Computed values

PBE predicts that hexagonal ordered Mo0.5W0.5N in No. 187 has a density of states within about 0.2 eV of the Fermi energy of 0.535 states/eV per atom and an average vF of 6.372 10⁵ m/s.